First-principles data

Calculations on SrCuInSeS2 [Cmc21] with DFT-r2SCAN yield an average electron effective mass of 0.22 m_0. With rev-vdW-DF2, we obtain for As2OSe2 [C2/m] an average electron effective mass of 0.32 m_0. Calculations on ScTaCo₂Bi₂ [Pmn2₁, orthorhombic] with DFT-r2SCAN (remark: doubtful) yield an average electron effective mass of 1.40 m_0. With DFT-PBEsol, we obtain for Rb₂CaZn₂Se₄ [C2/m, monoclinic] an average electron effective mass of 0.21 m_0. Calculations on Rb2K2BeAs2 [R-3m] with DFT-HSE06 yield an average electron effective mass of 0.27 m_0. With DFT-PBEsol, we obtain for indium phosphate [I4̄, tetragonal] an average electron effective mass of 0.62 m_0. With vdW-DF3-opt2, we obtain for a sheet of LiZnCl3 [Cmc21] (1 layer) an average electron effective mass of 0.50 m_0. Calculations on Li₂SnS₂Se [Cmc2₁, orthorhombic] with PBEsol+D3 yield an average electron effective mass of 0.40 m_0.